Computed values

When centrosymmetric orthorhombic (Pbcn) HfO2 with Sm dopants on 6.25% of the metal sites and dopant-compensating vacancies on 1.56% of the O sites (zero external stress, random alloy modelled by one Hf30Sm2O63 SQS) is calculated with r2SCAN+rVV10, the mean Bader charge on Sm atoms is 2.23 e, the mean Bader charge on Hf atoms is 2.73 e and the mean Bader charge on O atoms is -1.37 e. When monoclinic (P21/c) Hf0.5Zr0.5O2 with Sm on 6.25% of the cation sites and compensating vacancies on 1.56% of the O sites (stress-free, one quasi-random Hf15Zr15Sm2O63 cell) is calculated with r2SCAN+rVV10, the mean Bader charge on Sm atoms is 2.20 e, the mean Bader charge on Hf atoms is 2.72 e, the mean Bader charge on Zr atoms is 2.68 e and the mean Bader charge on O atoms is -1.35 e.